Calculations on a S substitutional on F (S_F) in wurtzite LiF in P6_3mc, hexagonal (1 in 18) with DFT (r2SCAN) yield a net spin magnetization integrated over the cell of 1 μ_B and a maximum site-projected spin moment of 0.521 μ_B.